DFT results

DFT (LDA) gives MgZnGeSb2 in P-6m2 a DOS near E_F (about ±0.2 eV) of 0.378 states/eV per atom.

HSEsol predicts that an ultrathin sheet of GeGa2Te4 (remark: doubtful: this k-mesh is coarse for a metal) has a vacuum work function of 5.4 eV.

PET-OMat-S (machine-learned potential) gives Sr2PbO4 (strontium orthoplumbate) in Pbam (uniaxial strain ∥ [100]: -0.75%) an elastic strain energy of 0.364 meV per atom and a uniaxial stress (tension positive) of -0.985 GPa.

PBE+D3(BJ) predicts that Sn2TaSe3Te3 in P3m1 has a mass per unit volume of 7.337 g/cc, a mean distance to the closest neighbouring atom of 2.765 Å, an a-axis lattice constant of 3.791 Å, a c lattice constant of 18.88 Å and an average distance from the Ta site to its 6 nearest neighbors of 2.737 Å.

GFN1-xTB (tight binding) gives GaAlAs2 in P3m1 a volume per atom of 23 A^3/atom.

DFT-r2SCAN predicts that YAl3InN5 in Imm2 has an electron effective mass of 0.47 m0.

r²SCAN+rVV10 gives 1T-titanium disulphide in P-3m1 an a-axis lattice constant of 3.412 Å, a c lattice constant of 5.726 Å, a mass per unit volume of 3.221 g/cc, a mean distance to the closest neighbouring atom of 2.420 Å, a d_min(S–first shell) of 2.420 Å and a d_max from S to its first coordination shell of 2.420 Å. In the lab, it shows a = 3.407, c = 5.695 Å (C6 (CdI2 type), 298 K, near-stoichiometric, slightly Ti-rich) and a density of 3.27 g/cm³ (C6).

PBE+SOC predicts that NiSi (nickel monosilicide) in Pm-3m (same cell size and shape as NiGa) has a magnetic moment per atom of 0.0 Bohr magnetons per atom.

DFT-r2SCAN gives Fe3AlB6O15 in R3 a magnetic moment per atom of 0.2 Bohr magnetons per atom.

MEAM (force field) predicts that MnFeNi in P3m1 has a volume per atom of 12 A^3/atom.

PET-OMat-S (machine-learned potential) predicts that La2O3 (lanthanum sesquioxide) in P-3m1 (same cell size and shape as Y2O3) has a bulk modulus K of 239 GPa. In the lab, unstrained La2O3 (A-type hexagonal, P-3m1) shows a bulk modulus of 113 GPa.

DFT-PBEsol predicts that BaSrHf2Pt4Bi4 in R3m has a volume per atom of 26 A^3/atom.

DFT-r2SCAN gives WAg in Pm-3m a volume per atom of 16 A^3/atom.

DFT-r2SCAN predicts that SnC in P63mc (+1% biaxial strain in the (0001) plane) has a theoretical minimum direct band gap of 0.979 eV.

PET-OMat-S (machine-learned potential) predicts that Hf4Ir7Co in C2/m (remark: without LO-TO splitting) has a top zone-centre optical mode of 279 cm^-1.

DFT-r2SCAN gives LuSi2NbO8 in I-4m2 an electron effective mass of 2.20 m0.

HSE06@PBE gives AlN (aluminium nitride) in F-43m a theoretical band gap E_g of 4.6 eV. Experimentally, it has a band gap of 5.34 eV (zincblende).

DFT-PBEsol predicts that MgMnCo2Ag2 in P2_1/m (uniaxial strain ∥ [001]: -2.25%) has a d_max from Mg to its first coordination shell of 2.764 Å and an average lateral strain of 0.911 %.

DFT-PBEsol predicts that Fe2CoNi in P-6m2 has a DOS near E_F (about ±0.2 eV) of 1.438 states/eV per atom, a mean Fermi speed of 2.178 10⁵ m/s, a spin polarisation in the vicinity of the Fermi level of -6.05 % and a maximum spin magnetic moment on a single atom of 2.039 μB.

DFT (LDA) predicts that Cs2SnCdCl6 in P4/mmm (remark: without LO-TO splitting) has a top zone-centre optical mode of 264 cm^-1.

PET-OMAD-S (machine-learned potential) predicts that cubic PbTiO3 in Pm-3m has a Voigt–Reuss–Hill shear modulus of 91.62 GPa, a Young's modulus E in the Hill approximation of 234.2 GPa, a stiffness matrix element C11 of 294.8 GPa, a stiffness matrix element C12 of 116.6 GPa, a stiffness matrix element C44 of 93.35 GPa and a Hill-averaged Poisson ratio of 0.278. When PbTiO3 (Pm-3m) is measured, the C11 is 234 GPa (cubic paraelectric, 783 K) and the C44 is 62 GPa (cubic paraelectric, 783 K). When PbTiO3 (P4mm) is measured, the Young's modulus is 81 GPa (298 K). When PbTiO3 (tetragonal perovskite, P4mm) is measured, the Poisson's ratio is 0.2.

DFT-PBEsol predicts that TaSbO5 in I4mm has a lowest Γ-point phonon frequency excluding acoustic modes (imaginary reported as negative) of -149.7 cm^-1.

DFT (LDA) gives MnI2 (manganous iodide) in P-3m1 (at 2 gigapascals) (remark: not the ground state) a magnetic moment per atom of 1.7 Bohr magnetons per atom.

DFT-PBEsol gives ZrGe2SiO8 in C2 (+3% biaxial strain in the (001) plane) an elastic strain energy of 1.031 meV per atom and an average in-plane normal stress (+ tensile, − compressive) of 0.662 GPa.

TPSS gives Cd4Zn3Se7 in Imm2 a theoretical minimum direct band gap of 0.829 eV.

DFT (LDA) predicts that SbTaCl8 in P2/m has a theoretical band gap E_g of 0.6 eV.

PET-OMat-S (machine-learned potential) predicts that Sn3S2Se4 in C2/m (remark: doubtful: it includes the strain energy of another functional's geometry) has a formation energy from the elements of -0.3 eV/atom.

PET-OMat-S (machine-learned potential) predicts that Au3Ag3Sb2 in P-6m2 has a formation energy from the elements of 0.0 eV/atom.

PBE+U predicts that LiNbF3 in R-3 (remark: doubtful: the gap is so narrow that the bands may be crossed or inverted) has a theoretical band gap E_g of 0.1 eV.

DFT-PBEsol predicts that Mn2Co2N in P4/mmm has a volume per atom of 10 A^3/atom.

DFT-PBEsol predicts that ScPb2TaO6 in Amm2 (biaxial ε_∥ = +3.6%, (010) plane) has a d_max from Sc to its first coordination shell of 2.234 Å and an ε_zz (z normal to the (010) plane) of -2.212 %.

DFT-PBEsol gives W6PtAl in P-4m2 a mass per unit volume of 17.86 g/cc, a mean distance to the closest neighbouring atom of 2.550 Å, an a-axis lattice constant of 4.974 Å, a c lattice constant of 9.961 Å and an average distance from the W site to its 14 nearest neighbors of 2.891 Å.